Calculated properties

tetragonal BaCuTeF (P4/nmm), (102) slab / r²SCAN / surface energy 0.37 J/m²